We ran transition-state theory on HSE06-D3(BJ)//r2SCAN+rVV10 on the reaction O-Si(OEt)3* + H2O → O-Si(OH)(OEt)2* + EtOH (co-reactant's ligand exchange; following O-H* + Si(OEt)4 → O-Si(OEt)3* + EtOH; the grafted Si is bonded to one O of the surface) on low-cristobalite SiO₂(101) with 4.9 single silanol groups per square nanometre (1.63 nm² slab cell) (remark: r2SCAN+rVV10 missed its lab check on barriers; a higher saddle may lie on the way) and found that its log10 r (r in s⁻¹ per free site), from the gas phase at 1 Torr and 100 °C is -8.0, its log10 r (r in s⁻¹ per free site), from the gas phase at 1 Torr and 200 °C is -6.2, its log10 r (r in s⁻¹ per free site), from the gas phase at 1 Torr and 300 °C is -5.1, its log10 r (r in s⁻¹ per free site), from the gas phase at 1 Torr and 400 °C is -4.2, its base-10 logarithm of the rate constant (s⁻¹) at 100 °C, with the adsorbed state as the initial state is -6.1 and its base-10 logarithm of the rate constant (s⁻¹) at 200 °C, with the adsorbed state as the initial state is -2.4.